{"formula": "RuCu2Al3", "sg": "P4/mmm", "case": "(110) surface, 12.8 Å film", "xc": "BEEF-vdW", "DOS near EF (about ±0.2 eV) [states/eV per atom]": 0.314}
{"formula": "VCuAl", "case": "(001)-oriented film, t ≈ 8 Å, outermost Cu atoms replaced with Ag", "xc": "HISS", "DOS near EF (about ±0.2 eV) [states/eV per atom]": 0.458}
{"formula": "PdNi2", "sg": "Immm, orthorhombic", "xc": "DFT (r2SCAN)", "DOS near EF (about ±0.2 eV) [states/eV per atom]": 1.266, "mean magnitude of the group velocity on the Fermi surface [10⁵ m/s]": 2.920, "spin polarization P close to the Fermi level [%]": -79.37, "largest atomic spin magnetic moment [Bohr magnetons]": 0.839}
{"formula": "SrCuGaSi2(100) slab", "sg": "I-4m2, tetragonal", "case": "6.4 Å thin film", "xc": "DFT (r2SCAN)", "DOS near EF (about ±0.2 eV) [states/eV per atom]": 0.325}
{"formula": "V3Cu", "sg": "Cmmm", "case": "(010) surface, 9.7 Å film", "xc": "hybrid DFT (HSE06)", "DOS near EF (about ±0.2 eV) [states/eV per atom]": 0.656}
{"formula": "Sc2CuGe2", "sg": "C2/m, monoclinic", "xc": "DFT (PBEsol)", "DOS near EF (about ±0.2 eV) [states/eV per atom]": 0.617, "Voigt–Reuss–Hill shear modulus [GPa]": 65.71, "polycrystalline Young's modulus (Hill) [GPa]": 163.9, "polycrystalline Poisson's ratio ν (Hill average)": 0.247, "longitudinal sound velocity vl (polycrystalline) [km/s]": 5.784, "transverse sound velocity vt of the polycrystalline aggregate [km/s]": 3.353}
{"formula": "AgCuNiSn", "sg": "P21/m, monoclinic", "xc": "DFT (r2SCAN)", "DOS near EF (about ±0.2 eV) [states/eV per atom]": 0.387}
{"formula": "TiTa(100) slab", "sg": "P4/nmm, tetragonal", "case": "4.9 Å thin film", "xc": "r2SCAN+SOC", "DOS near EF (about ±0.2 eV) [states/eV per atom]": 1.210}
{"formula": "Ta4GaAlC2(11-20) slab", "sg": "P-6m2, hexagonal", "case": "7.7 Å thin film", "xc": "hybrid DFT (HSE06)", "DOS near EF (about ±0.2 eV) [states/eV per atom]": 0.444}
{"formula": "TiTaZnC", "case": "(11-20) film, about 9 Å thick (on the ordered crystal's own axes), with Al for the outermost Ti", "xc": "DFT (PBEsol)", "DOS near EF (about ±0.2 eV) [states/eV per atom]": 0.503}
{"formula": "InAl8(100) slab", "sg": "I4/mmm, tetragonal", "case": "13.2 Å thin film", "xc": "hybrid DFT (HSE06)", "DOS near EF (about ±0.2 eV) [states/eV per atom]": 0.342}
{"formula": "FeCoPtNi", "sg": "I-4m2, tetragonal", "xc": "HISS", "remark": "doubtful: the cells may be in different spin or electronic states, so their differences needn't come from the stated change", "DOS near EF (about ±0.2 eV) [states/eV per atom]": 0.288, "spin polarization P close to the Fermi level [%]": -38.03}
{"formula": "RhPt", "case": "(10-11)-oriented film, slab thickness ca. 9 Å, Miller indices {533} referred to the underlying cubic lattice", "xc": "DFT (LDA)", "DOS near EF (about ±0.2 eV) [states/eV per atom]": 1.786}
{"formula": "V4Mo(0001) slab", "sg": "R-3m, rhombohedral", "case": "17.4 Å thin film", "xc": "DFT (r2SCAN)", "DOS near EF (about ±0.2 eV) [states/eV per atom]": 1.472}
{"formula": "Au3Cu", "sg": "I4/mmm", "case": "(100) surface, 5.9 Å film", "xc": "DFT (r2SCAN)", "remark": "doubtful", "DOS near EF (about ±0.2 eV) [states/eV per atom]": 0.328}
{"formula": "Al", "case": "(10-11)-oriented film, t ≈ 11 Å, outermost Al atoms replaced with In", "xc": "BEEF-vdW", "DOS near EF (about ±0.2 eV) [states/eV per atom]": 0.490}
{"formula": "DyPd2In", "sg": "Fm-3m", "case": "(110) surface, 4.7 Å film", "xc": "PBEsol+SOC", "remark": "doubtful", "DOS near EF (about ±0.2 eV) [states/eV per atom]": 1.960}
{"formula": "LaPdSi", "sg": "I41md, tetragonal", "xc": "DFT (PBEsol)", "DOS near EF (about ±0.2 eV) [states/eV per atom]": 0.607, "Voigt–Reuss–Hill shear modulus [GPa]": 30.97, "polycrystalline Young's modulus (Hill) [GPa]": 84.46, "elastic stiffness coefficient c11 [GPa]": 142.1, "elastic stiffness coefficient c12 [GPa]": 74.74, "elastic stiffness coefficient c13 [GPa]": 83.97}
{"formula": "CaMgAu4In2(11-20) slab", "sg": "R-3m, rhombohedral", "case": "7.1 Å thin film", "xc": "DFT (r2SCAN)", "DOS near EF (about ±0.2 eV) [states/eV per atom]": 0.365}
{"formula": "AgCuSb(001) slab", "sg": "P4/nmm, tetragonal", "case": "12.6 Å thin film", "xc": "DFT (LDA)", "remark": "doubtful", "DOS near EF (about ±0.2 eV) [states/eV per atom]": 0.457}
{"formula": "Ti2MnTe6", "sg": "C2/m, monoclinic", "case": "atomically thin sheet, number of layers: 1", "xc": "hybrid DFT (HSE06)", "DOS near EF (about ±0.2 eV) [states/eV per atom]": 0.269, "spin polarization P close to the Fermi level [%]": 64.11, "largest atomic spin magnetic moment [Bohr magnetons]": 3.945}
{"formula": "FeRh2Al3", "sg": "P4/mmm, tetragonal", "xc": "HISS", "DOS near EF (about ±0.2 eV) [states/eV per atom]": 0.162}
{"formula": "Ni4Cu3Al", "sg": "I4/mmm, tetragonal", "xc": "DFT (PBEsol)", "DOS near EF (about ±0.2 eV) [states/eV per atom]": 0.603, "Voigt–Reuss–Hill shear modulus [GPa]": 73.55, "polycrystalline Young's modulus (Hill) [GPa]": 195.9, "elastic stiffness coefficient c11 [GPa]": 265.6, "elastic stiffness coefficient c12 [GPa]": 134.3, "elastic stiffness coefficient c13 [GPa]": 180.2}
{"formula": "Mg5In4Al", "sg": "P4/mmm, tetragonal", "xc": "DFT (r2SCAN)", "DOS near EF (about ±0.2 eV) [states/eV per atom]": 0.342}